Relaxed structures from a DFT study of O on C's site at the intrinsic stacking fault on (111) in SiC (F-43m)

They can include metastable forms, forms that only their symmetry keeps from distorting, and reference structures, such as a clean host or a free molecule. Many lattices were held, and may come from another functional. Learned potentials proposed many of the starting structures, and made any amorphous part.

A periodic cell with the fault and a point defect at one site (131 C, 1 O and 132 Si atoms), relaxed in r2SCAN:
264
Lattice="9.2362 -5.3325 0 0 10.6651 0 0 0 27.6685" pbc="T T T"
C 4.621 -2.665 1.879
C 7.699 -2.666 1.879
C 0.002 0 1.879
C 3.081 0.001 1.88
C 6.16 0.001 1.88
C 1.542 2.666 1.879
C 4.621 2.667 1.88
C 7.7 2.667 1.88
C 0.003 5.333 1.879
C 3.082 5.333 1.88
C 6.16 5.333 1.88
C 1.542 7.999 1.879
Si 6.159 -3.554 2.505
Si 1.541 -0.889 2.505
Si 4.62 -0.888 2.505
Si 7.699 -0.889 2.505
Si 0.002 1.777 2.505
Si 3.081 1.778 2.506
Si 6.16 1.778 2.506
Si 1.542 4.443 2.505
Si 4.62 4.444 2.506
Si 7.698 4.444 2.506
Si 0.002 7.11 2.505
Si 3.081 7.11 2.505
C 9.234 -3.557 4.392
C 4.616 -0.889 4.392
C 7.695 -0.891 4.392
C 3.077 1.776 4.393
C 6.156 1.776 4.394
C 9.235 1.775 4.392
C 1.538 4.441 4.392
C 4.616 4.442 4.394
C 7.694 4.441 4.393
C 3.077 7.108 4.392
C 6.155 7.109 4.392
C 1.537 9.775 4.392
Si 6.154 -1.778 5.017
Si 9.234 -1.78 5.018
Si 1.537 0.887 5.018
Si 4.616 0.887 5.02
Si 7.695 0.886 5.019
Si 3.077 3.553 5.02
Si 6.154 3.552 5.022
Si 9.233 3.552 5.017
Si 1.537 6.218 5.017
Si 4.616 6.22 5.019
Si 7.693 6.219 5.017
Si 3.076 8.886 5.018
C 6.149 -1.779 6.902
C 9.231 -1.783 6.905
C 1.534 0.885 6.905
C 4.613 0.886 6.908
C 7.692 0.885 6.906
C 6.149 3.55 6.912
C 9.229 3.549 6.903
C 3.074 3.551 6.908
C 1.535 6.214 6.902
C 4.613 6.218 6.906
C 7.689 6.217 6.903
C 3.072 8.885 6.905
Si 7.686 -2.669 7.525
Si 3.073 -0.003 7.532
Si 6.152 -0.003 7.532
Si 9.231 -0.006 7.531
Si 1.534 2.662 7.531
Si 4.608 2.66 7.541
Si 7.69 2.661 7.535
Si 3.074 5.328 7.533
Si 6.15 5.328 7.535
Si 9.228 5.327 7.526
Si 1.532 7.99 7.525
Si 4.611 7.996 7.531
C 7.679 -2.668 9.407
C 3.07 -0.006 9.42
C 6.15 -0.003 9.419
C 9.229 -0.009 9.418
C 1.53 2.661 9.42
C 4.601 2.656 9.437
C 7.686 2.66 9.422
C 3.073 5.327 9.42
C 6.147 5.326 9.422
C 9.225 5.326 9.411
C 1.529 7.984 9.407
C 4.607 7.997 9.418
Si 9.214 -3.554 10.02
Si 4.612 -0.891 10.047
Si 7.687 -0.894 10.043
Si 9.226 1.768 10.043
Si 1.535 4.44 10.047
Si 7.687 4.438 10.047
Si 3.07 7.104 10.043
Si 6.144 7.105 10.043
Si 1.53 9.757 10.02
Si 3.058 1.765 10.062
Si 6.147 1.771 10.055
Si 4.608 4.437 10.056
C 9.2 -3.548 11.897
C 4.614 -0.888 11.933
C 7.688 -0.895 11.93
C 6.143 1.772 11.94
C 9.225 1.765 11.928
C 1.538 4.439 11.933
C 4.606 4.433 11.941
C 7.689 4.439 11.935
C 3.069 7.106 11.93
C 6.141 7.106 11.927
C 1.528 9.742 11.899
C 3.032 1.75 11.985
Si 1.453 0.84 12.448
Si 9.233 -1.777 12.547
Si 3.079 8.885 12.548
Si 6.151 -1.782 12.567
Si 4.607 0.884 12.595
Si 7.689 0.88 12.569
Si 3.069 3.546 12.595
Si 6.148 3.549 12.573
Si 9.222 3.535 12.565
Si 1.533 6.217 12.567
Si 4.607 6.218 12.569
Si 7.671 6.218 12.564
O 0.977 0.571 14.099
C 3.074 -1.738 14.437
C 0.032 3.529 14.436
C 6.161 -1.772 14.457
C 4.657 0.899 14.474
C 7.718 0.874 14.457
C 9.23 3.522 14.461
C 3.106 3.576 14.475
C 6.161 3.556 14.461
C 1.547 6.219 14.457
C 4.614 6.243 14.457
C 7.661 6.23 14.46
Si 9.211 -3.562 15.061
Si 6.144 -3.542 15.093
Si 4.63 -0.863 15.092
Si 7.709 -0.9 15.084
Si 6.177 1.777 15.097
Si 1.569 4.438 15.093
Si 7.694 4.441 15.085
Si 4.627 4.457 15.097
Si 0.007 7.093 15.093
Si 3.076 7.125 15.084
Si 1.527 9.765 15.064
Si 3.129 1.799 15.207
C 1.553 -0.853 16.946
C 0.039 1.769 16.943
C 6.178 -3.54 16.982
C 4.638 -0.869 16.984
C 7.722 -0.885 16.975
C 6.193 1.786 16.987
C 1.568 4.449 16.984
C 4.644 4.468 16.987
C 7.712 4.451 16.976
C 0.025 7.118 16.983
C 3.096 7.129 16.975
C 3.16 1.823 17.082
Si 7.718 -4.439 17.599
Si 3.098 -1.757 17.594
Si 6.178 -1.765 17.608
Si 1.593 0.918 17.598
Si 4.665 0.908 17.643
Si 7.725 0.895 17.61
Si 0.029 3.559 17.594
Si 3.12 3.584 17.643
Si 6.175 3.564 17.611
Si 1.561 6.231 17.608
Si 4.638 6.24 17.61
Si 0.016 8.902 17.599
C 7.718 -4.435 19.485
C 3.092 -1.762 19.483
C 6.178 -1.767 19.494
C 1.558 0.899 19.491
C 4.65 0.892 19.52
C 7.72 0.894 19.496
C 0.021 3.556 19.483
C 3.098 3.58 19.52
C 6.176 3.564 19.495
C 1.56 6.232 19.494
C 4.635 6.236 19.496
C 0.019 8.9 19.486
Si 4.634 -2.651 20.118
Si 7.717 -2.659 20.116
Si 0.02 0.011 20.118
Si 3.098 0.011 20.124
Si 6.183 0.006 20.134
Si 1.56 2.676 20.123
Si 4.637 2.676 20.13
Si 7.716 2.675 20.119
Si 0.022 5.337 20.118
Si 3.097 5.35 20.134
Si 6.176 5.343 20.119
Si 1.556 8.011 20.116
C 4.631 -2.655 22.005
C 7.713 -2.66 22.005
C 0.014 0.007 22.006
C 3.093 0.008 22.01
C 6.178 0.005 22.017
C 1.554 2.673 22.01
C 4.635 2.675 22.015
C 7.713 2.673 22.006
C 0.017 5.337 22.005
C 3.095 5.346 22.017
C 6.173 5.341 22.006
C 1.554 8.008 22.005
Si 6.171 -3.546 22.632
Si 1.553 -0.881 22.634
Si 4.633 -0.88 22.636
Si 7.715 -0.884 22.637
Si 0.015 1.784 22.634
Si 3.093 1.785 22.636
Si 6.174 1.784 22.638
Si 1.556 4.451 22.636
Si 4.633 4.453 22.638
Si 7.711 4.451 22.633
Si 0.015 7.116 22.632
Si 3.093 7.121 22.637
C 6.168 -3.549 24.519
C 1.55 -0.883 24.521
C 4.629 -0.883 24.523
C 7.71 -0.885 24.523
C 0.011 1.782 24.521
C 3.09 1.783 24.523
C 6.17 1.783 24.524
C 1.551 4.449 24.523
C 7.708 4.449 24.52
C 4.63 4.45 24.523
C 0.012 7.115 24.519
C 3.09 7.118 24.523
Si 7.707 -4.439 25.147
Si 3.089 -1.771 25.149
Si 6.169 -1.772 25.148
Si 1.55 0.894 25.148
Si 4.629 0.894 25.149
Si 7.709 0.893 25.148
Si 0.012 3.559 25.149
Si 3.09 3.56 25.149
Si 6.169 3.56 25.149
Si 1.55 6.227 25.148
Si 4.629 6.228 25.148
Si 0.01 8.892 25.147
C 7.703 -4.441 27.034
C 3.085 -1.774 27.035
C 6.165 -1.774 27.035
C 1.546 0.892 27.035
C 4.625 0.892 27.035
C 7.705 0.892 27.035
C 0.008 3.557 27.035
C 3.086 3.558 27.035
C 6.165 3.558 27.036
C 1.547 6.224 27.035
C 4.625 6.225 27.035
C 0.007 8.89 27.034
Si 4.624 -2.663 27.661
Si 7.703 -2.664 27.661
Si 0.006 0.002 27.66
Si 3.085 0.003 27.661
Si 6.164 0.003 27.661
Si 1.546 2.669 27.661
Si 4.625 2.669 27.662
Si 7.703 2.669 27.661
Si 0.007 5.335 27.661
Si 3.085 5.335 27.661
Si 6.164 5.335 27.661
Si 1.546 8.002 27.661

A periodic cell with the fault and a point defect at one site (131 C, 1 O and 132 Si atoms), relaxed in r2SCAN:
264
Lattice="9.2362 -5.3325 0 0 10.6651 0 0 0 27.6685" pbc="T T T"
C 7.697 -2.669 1.878
C 3.08 -0.004 1.877
C 6.159 -0.003 1.878
C 1.54 2.662 1.877
C 4.619 2.663 1.877
C 7.698 2.663 1.877
C 0 5.329 1.877
C 3.079 5.329 1.877
C 6.158 5.329 1.878
C 1.54 7.995 1.877
C 4.619 7.995 1.877
C 0.001 10.662 1.877
Si 4.62 -0.893 2.504
Si 7.698 -0.892 2.504
Si 0.001 1.773 2.504
Si 3.08 1.773 2.503
Si 6.159 1.774 2.503
Si 1.54 4.439 2.503
Si 4.619 4.44 2.504
Si 7.698 4.44 2.504
Si 0.001 7.106 2.503
Si 3.08 7.106 2.503
Si 6.159 7.106 2.504
Si 1.541 9.772 2.503
C 4.624 -0.896 4.391
C 7.701 -0.895 4.392
C 0.004 1.77 4.391
C 3.083 1.77 4.39
C 6.162 1.771 4.39
C 1.543 4.435 4.389
C 4.622 4.437 4.39
C 7.701 4.438 4.39
C 0.004 7.103 4.39
C 3.083 7.102 4.389
C 6.162 7.103 4.392
C 1.544 9.769 4.39
Si 6.164 -1.786 5.02
Si 1.544 0.881 5.016
Si 4.624 0.881 5.015
Si 7.701 0.882 5.017
Si 0.004 3.547 5.017
Si 3.083 3.547 5.015
Si 6.163 3.549 5.016
Si 1.544 6.211 5.013
Si 4.623 6.214 5.017
Si 7.701 6.214 5.018
Si 0.005 8.88 5.016
Si 3.085 8.879 5.015
C 6.168 -1.789 6.91
C 1.547 0.878 6.903
C 4.628 0.878 6.901
C 7.704 0.88 6.904
C 0.007 3.544 6.904
C 3.086 3.543 6.902
C 6.166 3.547 6.902
C 1.546 6.206 6.897
C 4.625 6.211 6.904
C 7.704 6.212 6.905
C 0.008 8.877 6.903
C 3.088 8.875 6.901
Si 7.709 -2.679 7.538
Si 3.089 -0.012 7.524
Si 6.166 -0.01 7.533
Si 1.546 2.655 7.528
Si 4.629 2.656 7.525
Si 7.705 2.657 7.531
Si 0.007 5.321 7.529
Si 3.086 5.319 7.527
Si 6.165 5.323 7.532
Si 1.548 7.98 7.519
Si 4.628 7.987 7.533
Si 0.007 10.655 7.529
C 7.715 -2.683 9.434
C 3.09 -0.015 9.409
C 6.169 -0.013 9.42
C 1.55 2.654 9.416
C 4.634 2.655 9.409
C 7.707 2.656 9.419
C 0.007 5.318 9.415
C 3.088 5.315 9.413
C 6.166 5.322 9.419
C 1.551 7.969 9.399
C 4.632 7.985 9.422
C 0.011 10.651 9.417
Si 4.629 -0.901 10.046
Si 3.097 1.768 10.023
Si 6.168 1.765 10.046
Si 1.546 4.432 10.043
Si 4.628 4.43 10.043
Si 7.704 4.435 10.047
Si 0.009 7.093 10.039
Si 3.092 7.089 10.038
Si 1.55 9.74 10.008
Si 7.708 -0.902 10.052
Si 0.023 1.759 10.058
Si 6.172 7.096 10.056
C 6.18 -3.568 11.944
C 4.627 -0.898 11.934
C 7.708 -0.904 11.935
C 3.1 1.77 11.907
C 6.166 1.767 11.932
C 1.543 4.434 11.927
C 4.626 4.427 11.928
C 7.704 4.439 11.934
C 0.008 7.093 11.926
C 3.096 7.083 11.922
C 1.551 9.715 11.877
C 0.051 1.747 11.979
Si 1.612 0.807 12.438
Si 0.001 8.87 12.539
Si 7.725 -4.451 12.597
Si 6.169 -1.786 12.572
Si 4.629 0.881 12.578
Si 7.701 0.88 12.568
Si 3.078 3.549 12.553
Si 6.165 3.546 12.568
Si 0.012 3.55 12.589
Si 1.55 6.211 12.563
Si 4.636 6.203 12.568
Si 3.101 8.85 12.552
O 2.015 0.459 14.082
C 3.05 3.551 14.437
C 3.118 8.818 14.448
C 0.014 8.911 14.431
C 7.744 -4.415 14.483
C 6.16 -1.769 14.46
C 9.203 -1.7 14.466
C 4.588 0.912 14.472
C 7.68 0.922 14.456
C 6.166 3.569 14.457
C 1.543 6.231 14.454
C 4.636 6.201 14.456
Si 1.591 9.679 15.037
Si 6.179 -3.551 15.096
Si 4.622 -0.883 15.083
Si 7.681 -0.853 15.095
Si 2.961 1.787 15.09
Si 6.137 1.797 15.091
Si 9.234 1.787 15.082
Si 4.615 4.43 15.084
Si 1.52 4.46 15.087
Si 7.708 4.476 15.093
Si 3.101 7.075 15.09
Si 0.044 1.895 15.212
C 1.535 -0.847 16.919
C 6.137 -3.543 16.986
C 4.61 -0.877 16.974
C 7.678 -0.859 16.986
C 3.049 1.78 16.976
C 6.141 1.797 16.982
C 9.226 1.798 16.973
C 1.52 4.456 16.981
C 4.601 4.451 16.975
C 7.686 4.467 16.982
C 3.066 7.119 16.98
C 9.172 -3.503 17.081
Si 7.664 -4.42 17.638
Si 3.073 -1.759 17.592
Si 6.147 -1.764 17.608
Si 9.206 -1.741 17.643
Si 1.501 0.924 17.604
Si 4.602 0.9 17.601
Si 7.68 0.912 17.608
Si 3.059 3.565 17.6
Si 6.144 3.571 17.606
Si 9.226 3.579 17.588
Si 1.526 6.234 17.606
Si 4.603 6.23 17.608
C 3.064 -1.763 19.48
C 6.146 -1.766 19.494
C 9.223 -1.75 19.519
C 1.525 0.896 19.494
C 4.605 0.898 19.489
C 7.686 0.906 19.494
C 3.064 3.562 19.488
C 6.144 3.568 19.492
C 9.232 3.573 19.478
C 1.526 6.235 19.492
C 4.604 6.23 19.494
C 7.674 6.227 19.517
Si 9.223 -5.32 20.123
Si 4.605 -2.655 20.115
Si 7.684 -2.654 20.129
Si 3.066 0.012 20.118
Si 6.146 0.013 20.119
Si 9.224 0.02 20.133
Si 1.526 2.677 20.123
Si 4.605 2.675 20.116
Si 7.688 2.683 20.115
Si 3.064 5.341 20.118
Si 6.14 5.341 20.132
Si 1.529 8.012 20.114
C 9.227 -5.325 22.009
C 4.607 -2.658 22.003
C 7.686 -2.657 22.014
C 3.07 0.007 22.005
C 6.149 0.009 22.006
C 9.226 0.014 22.015
C 1.53 2.674 22.009
C 4.608 2.674 22.004
C 7.69 2.678 22.003
C 3.068 5.339 22.006
C 6.143 5.339 22.015
C 1.53 8.009 22.002
Si 6.146 -3.547 22.635
Si 9.227 -3.548 22.635
Si 1.531 -0.88 22.633
Si 4.61 -0.881 22.631
Si 7.688 -0.879 22.636
Si 3.07 1.784 22.633
Si 6.15 1.787 22.63
Si 9.228 1.79 22.635
Si 4.606 4.45 22.636
Si 1.529 4.452 22.635
Si 7.687 4.453 22.635
Si 3.069 7.118 22.63
C 9.23 -3.55 24.521
C 6.15 -3.55 24.521
C 1.534 -0.884 24.52
C 4.612 -0.884 24.519
C 7.69 -0.883 24.522
C 3.073 1.782 24.52
C 6.152 1.783 24.518
C 9.23 1.785 24.521
C 1.533 4.448 24.521
C 4.61 4.447 24.522
C 7.69 4.449 24.522
C 3.072 7.115 24.518
Si 7.69 -4.439 25.147
Si 3.073 -1.774 25.145
Si 6.151 -1.773 25.147
Si 9.23 -1.773 25.147
Si 1.534 0.892 25.146
Si 4.613 0.893 25.145
Si 7.691 0.894 25.146
Si 3.072 3.558 25.147
Si 6.151 3.559 25.146
Si 9.231 3.56 25.147
Si 1.533 6.226 25.146
Si 4.611 6.225 25.146
C 7.694 -4.443 27.034
C 6.155 -1.777 27.034
C 9.233 -1.777 27.034
C 1.537 0.889 27.033
C 4.616 0.889 27.032
C 7.694 0.89 27.033
C 3.075 3.555 27.034
C 6.155 3.556 27.033
C 9.234 3.556 27.034
C 1.537 6.222 27.033
C 4.615 6.222 27.033
C 3.076 8.888 27.032
Si 9.234 -5.332 27.659
Si 7.694 -2.666 27.66
Si 3.077 0 27.659
Si 6.155 0 27.659
Si 9.234 0 27.659
Si 1.537 2.666 27.659
Si 4.616 2.666 27.659
Si 7.695 2.667 27.659
Si 3.076 5.332 27.659
Si 6.155 5.333 27.659
Si 1.537 7.999 27.659
Si 4.616 7.999 27.659

A periodic cell with the fault and a point defect at one site (131 C, 1 O and 132 Si atoms), relaxed in r2SCAN:
264
Lattice="9.2362 -5.3325 0 0 10.6651 0 0 0 27.6685" pbc="T T T"
C 9.229 -5.328 1.877
C 4.611 -2.661 1.876
C 7.69 -2.662 1.876
C 3.07 0.005 1.876
C 6.15 0.005 1.876
C 9.23 0.005 1.876
C 1.532 2.672 1.877
C 4.611 2.671 1.877
C 7.69 2.67 1.877
C 3.072 5.338 1.877
C 6.151 5.337 1.877
C 1.532 8.003 1.877
Si 6.149 -3.55 2.503
Si 9.228 -3.55 2.504
Si 1.53 -0.883 2.505
Si 4.608 -0.882 2.503
Si 7.688 -0.883 2.503
Si 3.07 1.783 2.505
Si 6.148 1.783 2.505
Si 9.228 1.782 2.505
Si 4.61 4.449 2.505
Si 7.688 4.448 2.505
Si 1.532 4.45 2.505
Si 3.07 7.116 2.505
C 6.141 -3.545 4.388
C 9.22 -3.545 4.39
C 1.522 -0.879 4.391
C 4.598 -0.877 4.388
C 7.68 -0.879 4.388
C 3.061 1.788 4.391
C 6.14 1.787 4.392
C 9.22 1.787 4.391
C 1.524 4.456 4.392
C 4.602 4.454 4.391
C 7.679 4.452 4.392
C 3.063 7.121 4.392
Si 7.679 -4.434 5.016
Si 3.059 -1.765 5.019
Si 6.136 -1.765 5.011
Si 9.219 -1.766 5.016
Si 1.521 0.9 5.019
Si 4.598 0.9 5.019
Si 7.679 0.899 5.018
Si 3.062 3.567 5.019
Si 6.138 3.564 5.021
Si 9.218 3.565 5.019
Si 1.522 6.234 5.022
Si 4.601 6.233 5.018
C 3.051 -1.759 6.907
C 6.125 -1.758 6.891
C 9.211 -1.761 6.901
C 1.514 0.904 6.905
C 4.589 0.904 6.907
C 7.672 0.902 6.905
C 3.054 3.572 6.905
C 6.129 3.566 6.91
C 9.21 3.568 6.905
C 1.516 6.241 6.91
C 4.595 6.237 6.905
C 7.671 6.235 6.901
Si 4.589 -2.648 7.528
Si 7.661 -2.645 7.512
Si 3.049 0.017 7.54
Si 6.127 0.016 7.528
Si 9.212 0.016 7.533
Si 1.515 2.683 7.53
Si 4.586 2.679 7.542
Si 7.67 2.679 7.534
Si 3.055 5.35 7.534
Si 6.132 5.346 7.533
Si 9.21 5.346 7.53
Si 1.512 8.021 7.542
C 9.202 -5.312 9.415
C 4.58 -2.643 9.413
C 7.643 -2.635 9.382
C 3.044 0.021 9.431
C 6.119 0.021 9.413
C 9.208 0.02 9.421
C 1.505 2.685 9.415
C 4.574 2.679 9.435
C 7.665 2.68 9.42
C 6.126 5.347 9.42
C 3.051 5.354 9.42
C 1.507 8.031 9.435
Si 9.177 -3.521 9.998
Si 7.658 -0.865 10.03
Si 6.121 1.795 10.047
Si 1.514 4.462 10.043
Si 7.669 4.457 10.043
Si 3.046 7.133 10.047
Si 6.117 7.132 10.03
Si 4.583 -0.869 10.05
Si 1.505 -0.848 10.077
Si 3.026 1.787 10.077
Si 9.208 1.799 10.052
Si 4.585 4.458 10.052
C 9.118 -3.487 11.836
C 4.586 -0.87 11.941
C 7.652 -0.851 11.914
C 6.12 1.796 11.932
C 9.213 1.801 11.941
C 1.519 4.458 11.929
C 4.586 4.452 11.941
C 7.674 4.454 11.929
C 3.044 7.133 11.932
C 6.102 7.13 11.914
C 1.501 -0.825 11.988
C 3.005 1.779 11.988
Si 9.188 -1.734 12.522
Si 7.635 6.241 12.522
Si 3.051 -1.756 12.581
Si 6.131 -1.763 12.557
Si 4.585 0.902 12.581
Si 7.671 0.914 12.56
Si 1.342 1.003 12.615
Si 3.051 3.55 12.578
Si 6.137 3.567 12.564
Si 9.227 3.582 12.578
Si 1.519 6.233 12.564
Si 4.583 6.231 12.56
C 6.178 -1.789 14.448
C 9.224 -1.734 14.411
C 7.653 6.21 14.411
C 4.72 0.871 14.469
C 7.736 0.904 14.452
C 3.073 3.48 14.475
C 6.184 3.545 14.458
C 1.562 6.203 14.458
C 4.625 6.179 14.452
C 3.144 8.808 14.468
C 0.062 8.93 14.475
O 2.137 0.544 14.828
Si 9.23 -3.551 14.863
Si 4.66 -0.913 15.097
Si 7.708 -0.882 15.077
Si 6.222 1.775 15.093
Si 1.545 4.418 15.083
Si 4.637 4.412 15.093
Si 7.722 4.451 15.083
Si 0.038 7.109 15.093
Si 3.113 7.056 15.093
Si 6.158 7.097 15.077
Si 3.253 1.73 15.183
Si 1.668 9.649 15.183
C 0.065 1.74 16.857
C 6.189 -3.57 16.968
C 4.647 -0.906 16.99
C 7.726 -0.908 16.968
C 3.146 1.774 17.028
C 6.201 1.762 16.986
C 1.57 4.424 16.973
C 4.651 4.426 16.983
C 7.729 4.427 16.973
C 0.032 7.09 16.983
C 3.114 7.08 16.986
C 1.576 9.72 17.028
Si 7.748 -4.455 17.56
Si 6.19 -1.797 17.603
Si 1.578 0.866 17.582
Si 4.671 0.869 17.633
Si 7.733 0.866 17.608
Si 0.035 3.516 17.56
Si 3.113 3.55 17.623
Si 6.192 3.539 17.608
Si 1.57 6.199 17.608
Si 4.656 6.202 17.608
Si 0.022 8.86 17.623
Si 3.122 8.852 17.633
C 7.734 -4.454 19.462
C 6.186 -1.794 19.49
C 1.565 0.874 19.475
C 4.653 0.871 19.508
C 7.725 0.869 19.493
C 0.028 3.528 19.462
C 3.106 3.546 19.501
C 6.186 3.54 19.492
C 1.567 6.204 19.492
C 4.649 6.206 19.493
C 0.021 8.868 19.501
C 3.111 8.866 19.508
Si 4.65 -2.683 20.126
Si 7.727 -2.684 20.107
Si 0.026 -0.013 20.111
Si 3.104 -0.015 20.119
Si 6.188 -0.019 20.127
Si 7.72 2.647 20.125
Si 1.564 2.65 20.111
Si 4.646 2.654 20.124
Si 0.027 5.308 20.109
Si 3.107 5.322 20.124
Si 6.192 5.321 20.109
Si 1.563 7.981 20.124
C 4.64 -2.678 22.009
C 7.718 -2.679 21.997
C 0.019 -0.01 21.999
C 3.096 -0.01 22.004
C 6.179 -0.013 22.01
C 1.558 2.655 21.999
C 4.638 2.657 22.008
C 7.715 2.653 22.008
C 0.02 5.316 21.998
C 3.1 5.324 22.008
C 6.182 5.324 21.998
C 1.558 7.986 22.008
Si 6.179 -3.565 22.631
Si 1.556 -0.899 22.631
Si 4.636 -0.899 22.633
Si 7.717 -0.902 22.631
Si 0.018 1.767 22.629
Si 3.096 1.768 22.631
Si 6.175 1.766 22.636
Si 1.558 4.432 22.63
Si 4.639 4.436 22.631
Si 7.716 4.433 22.63
Si 0.017 7.096 22.631
Si 3.098 7.101 22.636
C 6.17 -3.561 24.517
C 1.55 -0.895 24.517
C 4.628 -0.894 24.519
C 7.709 -0.896 24.517
C 0.011 1.771 24.516
C 3.089 1.772 24.517
C 6.168 1.771 24.52
C 1.551 4.437 24.517
C 4.631 4.439 24.517
C 7.709 4.438 24.516
C 0.011 7.102 24.517
C 3.09 7.105 24.52
Si 7.707 -4.449 25.145
Si 3.088 -1.782 25.146
Si 6.167 -1.783 25.145
Si 1.548 0.884 25.145
Si 4.627 0.884 25.146
Si 7.707 0.882 25.146
Si 0.01 3.549 25.145
Si 6.168 3.55 25.146
Si 3.089 3.551 25.144
Si 1.549 6.215 25.146
Si 4.629 6.217 25.146
Si 0.009 8.881 25.144
C 7.699 -4.445 27.031
C 3.08 -1.778 27.032
C 6.16 -1.778 27.031
C 1.541 0.888 27.031
C 4.62 0.888 27.032
C 7.699 0.887 27.032
C 0.003 3.554 27.031
C 3.081 3.555 27.031
C 6.16 3.554 27.032
C 1.542 6.22 27.032
C 4.621 6.221 27.032
C 0.002 8.886 27.031
Si 4.619 -2.666 27.659
Si 7.698 -2.666 27.658
Si 0 0 27.659
Si 3.078 0.001 27.659
Si 6.158 0 27.659
Si 1.54 2.667 27.659
Si 4.619 2.667 27.659
Si 7.698 2.666 27.659
Si 0.001 5.332 27.659
Si 3.08 5.333 27.659
Si 6.159 5.332 27.659
Si 1.54 7.999 27.659
